Relaxed structures from a DFT study of the reaction HCl(g) → Cl* + H* (dissociative adsorption) at the two atoms of one dimer (bare As and bare As) on clean AlAs(001)-c(4×4)β; the dimer is the middle one of its block

They can include metastable forms, forms that only their symmetry keeps from distorting, and reference structures, such as a clean host or a free molecule. Many lattices were held, and may come from another functional. Learned potentials proposed many of the starting structures, and made any amorphous part.

A slab (24 Al, 38 As, 1 Cl and 13 H atoms), relaxed in r2SCAN+rVV10 with the first 28 atoms held:
76
Lattice="11.331 0 0 0 11.331 0 0 0 27.5" pbc="T T F"
H 0.594 0.594 6
H 6.259 0.594 6
H 2.239 2.239 6
H 7.904 2.239 6
H 5.072 5.072 6
H 10.737 5.072 6
H 0.594 6.259 6
H 6.259 6.259 6
H 2.239 7.904 6
H 7.904 7.904 6
H 5.072 10.737 6
H 10.737 10.737 6
As 1.416 1.416 6.994
As 7.082 1.416 6.994
As 4.249 4.249 6.994
As 9.915 4.249 6.994
As 1.416 7.082 6.994
As 7.082 7.082 6.994
As 4.249 9.915 6.994
As 9.915 9.915 6.994
Al 2.833 0 8.41
Al 8.498 0 8.41
Al 0 2.833 8.41
Al 5.665 2.833 8.41
Al 2.833 5.665 8.41
Al 8.498 5.665 8.41
Al 0 8.498 8.41
Al 5.665 8.498 8.41
As 9.911 1.427 9.827
As 4.226 1.477 9.825
As 1.476 4.227 9.827
As 7.108 4.215 9.821
As 4.216 7.108 9.822
As 9.922 7.126 9.821
As 1.427 9.91 9.825
As 7.126 9.922 9.823
Al 5.696 0.06 11.189
Al 5.619 5.618 11.191
Al 0.057 5.697 11.191
Al 0.038 0.036 11.265
Al 2.885 2.884 11.325
Al 8.557 2.867 11.255
Al 2.865 8.557 11.254
Al 8.636 8.633 11.252
As 7.118 7.113 12.404
As 10.038 4.24 12.592
As 4.239 10.039 12.587
As 1.451 1.449 12.682
As 7.115 1.452 12.668
As 1.45 7.114 12.668
As 4.275 4.274 12.811
As 10.002 9.999 12.811
Al 5.716 8.54 13.737
Al 8.537 5.711 13.75
Al 2.871 0.049 14.14
Al 0.053 2.87 14.141
Al 8.627 0.232 14.177
Al 5.627 2.693 14.184
Al 2.693 5.624 14.182
Al 0.231 8.622 14.181
As 7.191 4.407 15.291
As 9.843 7.063 15.282
As 4.411 7.189 15.268
As 7.07 9.842 15.269
As 4.212 1.385 15.703
As 10.032 1.543 15.695
As 1.39 4.209 15.701
As 1.546 10.027 15.701
As 6.204 6.216 16.712
As 8.028 8.036 16.697
As 8.954 3.467 16.791
As 10.796 5.302 16.783
As 3.482 8.945 16.777
As 5.311 10.784 16.768
H 8.667 7.119 19.42
Cl 8.5 5.901 19.783

A slab (24 Al, 38 As, 1 Cl and 13 H atoms), relaxed in r2SCAN+rVV10 with the first 28 atoms held:
76
Lattice="11.331 0 0 0 11.331 0 0 0 27.5" pbc="T T F"
H 0.594 0.594 6
H 6.259 0.594 6
H 2.239 2.239 6
H 7.904 2.239 6
H 5.072 5.072 6
H 10.737 5.072 6
H 0.594 6.259 6
H 6.259 6.259 6
H 2.239 7.904 6
H 7.904 7.904 6
H 5.072 10.737 6
H 10.737 10.737 6
As 1.416 1.416 6.994
As 7.082 1.416 6.994
As 4.249 4.249 6.994
As 9.915 4.249 6.994
As 1.416 7.082 6.994
As 7.082 7.082 6.994
As 4.249 9.915 6.994
As 9.915 9.915 6.994
Al 2.833 0 8.41
Al 8.498 0 8.41
Al 0 2.833 8.41
Al 5.665 2.833 8.41
Al 2.833 5.665 8.41
Al 8.498 5.665 8.41
Al 0 8.498 8.41
Al 5.665 8.498 8.41
As 9.907 1.429 9.828
As 4.229 1.478 9.823
As 1.474 4.23 9.831
As 7.107 4.221 9.817
As 4.227 7.102 9.828
As 9.917 7.124 9.819
As 1.426 9.909 9.816
As 7.125 9.921 9.831
Al 5.696 0.066 11.196
Al 8.552 2.874 11.249
Al 5.636 5.618 11.209
Al 0.047 5.698 11.194
Al 2.864 8.557 11.241
Al 0.039 0.032 11.253
Al 2.9 2.895 11.324
Al 8.625 8.617 11.255
As 7.129 7.105 12.455
As 10.027 4.238 12.6
As 4.226 10.045 12.577
As 1.46 1.447 12.653
As 7.103 1.481 12.675
As 1.451 7.113 12.651
As 4.287 4.283 12.822
As 9.998 9.985 12.795
Al 5.631 8.497 13.744
Al 8.542 5.686 13.808
Al 2.861 0.055 14.133
Al 8.655 0.259 14.13
Al 0.068 2.854 14.115
Al 5.636 2.729 14.225
Al 2.734 5.68 14.188
Al 0.269 8.652 14.151
As 6.991 9.931 15.19
As 9.977 6.985 15.31
As 4.431 7.138 15.329
As 7.24 4.393 15.426
As 1.421 4.201 15.639
As 4.197 1.394 15.708
As 10.081 1.494 15.656
As 1.523 10.057 15.697
As 7.99 8.011 16.395
As 3.452 8.929 16.749
As 9.036 3.382 16.843
As 10.876 5.216 16.85
As 5.271 10.778 16.774
As 6.344 6.178 16.982
H 8.385 8.528 17.756
Cl 8.236 5.836 18.64

A slab (24 Al, 38 As, 1 Cl and 13 H atoms), relaxed in r2SCAN+rVV10 with the first 28 atoms held:
76
Lattice="11.331 0 0 0 11.331 0 0 0 27.5" pbc="T T F"
H 0.594 0.594 6
H 6.259 0.594 6
H 2.239 2.239 6
H 7.904 2.239 6
H 5.072 5.072 6
H 10.737 5.072 6
H 0.594 6.259 6
H 6.259 6.259 6
H 2.239 7.904 6
H 7.904 7.904 6
H 5.072 10.737 6
H 10.737 10.737 6
As 1.416 1.416 6.994
As 7.082 1.416 6.994
As 4.249 4.249 6.994
As 9.915 4.249 6.994
As 1.416 7.082 6.994
As 7.082 7.082 6.994
As 4.249 9.915 6.994
As 9.915 9.915 6.994
Al 2.833 0 8.41
Al 8.498 0 8.41
Al 0 2.833 8.41
Al 5.665 2.833 8.41
Al 2.833 5.665 8.41
Al 8.498 5.665 8.41
Al 0 8.498 8.41
Al 5.665 8.498 8.41
As 9.91 1.427 9.826
As 4.228 1.475 9.827
As 1.476 4.227 9.825
As 7.108 4.214 9.822
As 4.214 7.109 9.821
As 9.922 7.126 9.823
As 1.428 9.91 9.828
As 7.126 9.921 9.822
Al 5.698 0.056 11.192
Al 5.618 5.619 11.189
Al 0.059 5.697 11.191
Al 0.035 0.036 11.264
Al 2.886 2.886 11.323
Al 8.558 2.864 11.257
Al 2.868 8.559 11.258
Al 8.633 8.634 11.251
As 7.114 7.115 12.402
As 10.039 4.239 12.589
As 4.244 10.037 12.597
As 7.115 1.448 12.672
As 1.448 1.453 12.678
As 1.453 7.115 12.668
As 4.274 4.275 12.81
As 9.997 10.001 12.81
Al 8.536 5.712 13.742
Al 5.716 8.533 13.753
Al 2.866 0.054 14.134
Al 0.052 2.873 14.14
Al 8.625 0.23 14.184
Al 5.631 2.7 14.18
Al 2.693 5.626 14.183
Al 0.224 8.621 14.175
As 7.188 4.411 15.281
As 9.836 7.068 15.27
As 4.41 7.183 15.287
As 7.081 9.825 15.289
As 4.2 1.403 15.701
As 10.035 1.543 15.699
As 1.39 4.21 15.703
As 1.536 10.034 15.689
As 6.213 6.207 16.727
As 8.049 8.021 16.736
As 5.283 10.785 16.734
As 8.952 3.474 16.779
As 10.786 5.308 16.769
As 3.456 8.947 16.776
H 5.854 9.848 18.915
Cl 6.057 8.83 19.699

A slab (24 Al, 38 As, 1 Cl and 13 H atoms), relaxed in r2SCAN+rVV10 with the first 28 atoms held:
76
Lattice="11.331 0 0 0 11.331 0 0 0 27.5" pbc="T T F"
H 0.594 0.594 6
H 6.259 0.594 6
H 2.239 2.239 6
H 7.904 2.239 6
H 5.072 5.072 6
H 10.737 5.072 6
H 0.594 6.259 6
H 6.259 6.259 6
H 2.239 7.904 6
H 7.904 7.904 6
H 5.072 10.737 6
H 10.737 10.737 6
As 1.416 1.416 6.994
As 7.082 1.416 6.994
As 4.249 4.249 6.994
As 9.915 4.249 6.994
As 1.416 7.082 6.994
As 7.082 7.082 6.994
As 4.249 9.915 6.994
As 9.915 9.915 6.994
Al 2.833 0 8.41
Al 8.498 0 8.41
Al 0 2.833 8.41
Al 5.665 2.833 8.41
Al 2.833 5.665 8.41
Al 8.498 5.665 8.41
Al 0 8.498 8.41
Al 5.665 8.498 8.41
As 9.91 1.427 9.826
As 4.228 1.475 9.828
As 1.477 4.227 9.825
As 7.108 4.215 9.822
As 4.215 7.109 9.821
As 9.922 7.126 9.823
As 1.428 9.91 9.828
As 7.126 9.922 9.822
Al 5.697 0.057 11.193
Al 5.618 5.619 11.188
Al 0.061 5.697 11.191
Al 0.036 0.037 11.264
Al 2.886 2.885 11.324
Al 8.558 2.865 11.255
Al 2.869 8.558 11.256
Al 8.634 8.635 11.251
As 7.113 7.116 12.4
As 10.04 4.237 12.587
As 4.243 10.037 12.597
As 1.449 1.452 12.681
As 7.116 1.451 12.671
As 1.456 7.115 12.668
As 4.274 4.276 12.811
As 9.999 10.002 12.809
Al 8.537 5.712 13.736
Al 5.715 8.533 13.751
Al 2.865 0.052 14.138
Al 0.05 2.872 14.142
Al 8.627 0.234 14.182
Al 5.629 2.7 14.182
Al 2.695 5.625 14.186
Al 0.229 8.622 14.173
As 7.189 4.416 15.278
As 9.84 7.07 15.259
As 4.415 7.185 15.292
As 7.082 9.83 15.28
As 4.201 1.401 15.704
As 10.033 1.544 15.702
As 1.387 4.211 15.704
As 1.537 10.031 15.693
As 6.228 6.214 16.726
As 8.06 8.032 16.723
As 5.292 10.787 16.736
As 8.949 3.482 16.776
As 10.784 5.315 16.766
As 3.462 8.949 16.778
H 5.845 9.778 18.939
Cl 5.995 8.707 19.658
